Calculated properties

formula, symmetry, case, functional, remark, result
isolated neutral P–Nb atom pair, -, "lowest potential curve found, separated-atom asymptote set to zero", scalar-relativistic MP2, not checked against measurements, interaction potential at an internuclear distance of 0.6 Å 664.2 eV; interaction potential at an internuclear distance of 0.7 Å 409.6 eV; interaction potential at an internuclear distance of 0.8 Å 264.1 eV; interaction potential at an internuclear distance of 0.9 Å 171.0 eV; interaction potential at an internuclear distance of 1 Å 109.4 eV; interaction potential at an internuclear distance of 1.1 Å 69.36 eV
the aqueous cleavage of the Si-H bond of Si-H on the dimer of a nine-atom cage cut from Si(100) and capped with H (a cluster model of silicon) by HF, -, "3 further explicit waters, etchant at 1 mol/L, direct path with no adduct", ωB97M-V/SMD//B3LYP-D4, this method missed its lab check, activation free energy at 25 °C (largest rise from the reactants or any earlier minimum) 122.2 kJ/mol; lg(k/s⁻¹) per bond from Eyring theory at 25 °C and c(etchant) = 1 mol/L -8.6; decimal logarithm of the second-order Eyring rate coefficient per bond in dm³ mol⁻¹ s⁻¹ at 25 °C and infinite dilution -8.6
reaction MoO2(acac)2* → MoO2(CH3C(O)CHC(CH2)O)(acac)* + H* on Mo(321), -, acac: acetylacetonate, rev-vdW-DF2, this method missed its lab check, barrier height from the adsorbed reactant to the transition state 0.14 eV; ETS relative to the gas-phase reactant -6.58 eV
anatase-phase TiO2 in which 1 Be and 2 Ta replace Ti atoms in a cell of 16 formula units, -, "stress-free P1 structure, lowest-energy arrangement identified, parent anatase axes, a ≤ b", r²SCAN+rVV10, "not checked against measurements; the cell is polar, so this may be a frozen ferroelectric's response; includes local shifts around the defects", point-charge polarization with formal ionic charges 6.2 μC/cm²
CH3Cl on tetragonal WSi2(112) with Si termination, -, -, optB88-vdW//rev-vdW-DF2, the same calculation in rev-vdW-DF2 missed its lab check on binding energies, Gibbs adsorption energy within the harmonic approximation at 200 °C and 10 Pa 0.62 eV; Gibbs adsorption energy within the harmonic approximation at 300 °C and 10 Pa 0.82 eV; Gibbs adsorption energy within the harmonic approximation at 400 °C and 10 Pa 1.02 eV
"4H-SiC(0001), with one OH on each top Si atom", -, "reaction OH* + aniline → NHPh* + H2O, 0.98 nm² cell", ωB97M-V//r²SCAN+rVV10, r2SCAN+rVV10 missed its lab check on barriers; a higher saddle may lie on the way; an unconfirmed saddle; on the hexagonally stacked one of this polytype's two terraces, activation energy Ea referenced to the adsorbed state 3.40 eV; TS energy relative to separated reactants 2.73 eV
InGaZnO4, P2/m, "vacancy of In, Ga and Zn ordered in rows, charge -1, spin 1, on the In site with 6 O at a mean 2.19 Å, about C2h symmetry, nucleus: Ga with 5 O at 1.86 to 2.21 Å, 3.97 Å from the atom with the most spin, mean of 4 alike", hybrid DFT (HSE06), this charge is never the stable one; the isotropic part lacks core polarization, isotropic hyperfine parameter a(⁶⁹Ga) -1.84 MHz; Ga-69 dipolar hyperfine constant A_dip (A∥ = A_iso + 2A_dip) 0.15 MHz
GaN, P63mc, "wurtzite structure, in shear on (10-10) along [0001], other stresses relaxed", DFT (r2SCAN), -, minimum eigenvalue of the acoustic tensor at 21% shear strain 48.3 GPa; minimum eigenvalue of the acoustic tensor at 31.5% shear strain 4.9 GPa
Sn-substituted Ta(110) (one host atom replaced in the top layer), -, -, rev-vdW-DF2, -, height h of Sn above the top atoms of the bare surface 0.37 Å; off-centre displacement of the tin atom 0.37 Å; minimum Sn–Ta interatomic distance 3.00 Å; Bader charge of the tin atom -0.59 e; maximum relaxation distance of any host atom 0.12 Å
amorphous 5:1:3 indium-gallium-zinc oxide, -, "O atom (bonded to 3 In; 2.70 Å from the defect) at interstitial H (charge -1; as a hydroxyl; nearest metals Zn at 2.6 Å, In at 2.6 Å, Zn at 3.0 Å, In at 3.0 Å and In at 3.2 Å)", DFT (r2SCAN), "such values missed their lab check; a learned potential made the glass; it may ionize in a larger cell; metals trap two of the electrons, and in HSE06 such forms are almost never as stable as charge +1; includes a lasting rearrangement of the glass", C_Q(¹⁷O) 6.04 MHz; asymmetry parameter η of the electric field gradient tensor 0.50
bare (0001) face of ruthenium, -, "reaction Ru(C6H6)(chd) → C12H13Ru* + H* (by C-H scission; Ru(C6H6)(chd) = (benzene)(1,3-cyclohexadiene)ruthenium) at a full inhibitor layer of acetic acid (bound by AcOH → C2H3O2* + ½ H2; 7.6 per nm²), 1.57 nm² surface unit cell, gas-phase pressure of 10 Pa", transition-state theory on optB88-vdW//r²SCAN+rVV10, "not checked against measurements; from a constrained structure, not a true saddle; the final products' energy is unknown; the inhibitors move aside, over an unknown barrier; with estimated vibrations", "log10 of the net rate per site in s⁻¹ at 150 °C, ignoring competing reactions -72.2; log10 of the net rate per site in s⁻¹ at 250 °C, ignoring competing reactions -58.7; log10 of the net rate per site in s⁻¹ at 350 °C, ignoring competing reactions -49.4"
Sc-substituted wurtzite GaN (33.3% cation-site substitution), -, "(0001)-oriented film at +1% biaxial strain, single Ga32Sc16N48 special quasirandom structure", DFT (LDA), not checked against measurements, "static dielectric constant in the c-plane, strain-clamped 11.15; static dielectric constant parallel to c at constant strain, ε∥^S 14.36"
[Co(CH4N2S)(H2O)5]²⁺ dissolved in water, -, "octahedral, quartet, ligand bound by 1 S; ligand, in any protonation state: thiourea", B3LYP-D4/C-PCM with no outer waters, -, bond distance R(Co–S) to the ligand 2.430 Å; shortest Co–OH2 bond length 2.133 Å; longest Co–O(H2O) bond 2.158 Å
a free-standing (001) film of 6 cation layers cut from polar orthorhombic (Pca21) HfO2, -, "polar axis c, with 2 NH3 taken up on each face per 26 Å² cell, faces named by its polarization as cut", r²SCAN+rVV10, "not checked against measurements; the film left that phase as it relaxed, and what it became depends on the search", bulk-referenced out-of-plane strain between cation planes 1 and 2 (labeled from the face with positive bound polarization charge) -10.1 %; bulk-referenced out-of-plane strain between cation planes 2 and 3 (labeled from the face with positive bound polarization charge) 12.1 %; bulk-referenced out-of-plane strain between cation planes 3 and 4 (labeled from the face with positive bound polarization charge) -9.2 %; bulk-referenced out-of-plane strain between cation planes 4 and 5 (labeled from the face with positive bound polarization charge) 12.1 %; bulk-referenced out-of-plane strain between cation planes 5 and 6 (labeled from the face with positive bound polarization charge) -10.1 %
pristine monoclinic ZrO2(-111), -, "N atom (bonded to 2 C and Hf; one of 2 alike) of intact adsorbed Hf(NEtMe)4, adsorbate coverage of 0.75 per nm²", PBEsol ΔSCF on r²SCAN+rVV10 geometries, "its lab check passed, but had no case like this", "N 1s binding energy (referenced to the vacuum level of the adsorbate-free surface, calibrated to one measured line) 402.31 eV"
otherwise clean Si(001)-2×1, -, "reaction Ga(C2H5)2* → GaC2H5* + H* + C2H4(g) (β-hydride elimination; the group's β H atom goes to a surface Si atom that is three or more bonds from its site) at the two atoms of one dimer (Si-Ga(C2H5)2 and Si-H), 2.36 nm² cell", transition-state theory on rev-vdW-DF2//r²SCAN+rVV10, not checked against measurements; the surface rearranged as it relaxed, common logarithm of the rate constant in s⁻¹ for going from the path's initial state over the barrier at 400 °C 9.8; common logarithm of the rate constant in s⁻¹ for going from the path's initial state over the barrier at 600 °C 10.4; common logarithm of the rate constant in s⁻¹ for going from the path's initial state over the barrier at 800 °C 10.8; common logarithm of the rate constant in s⁻¹ for going from the path's initial state over the barrier at 1000 °C 11.1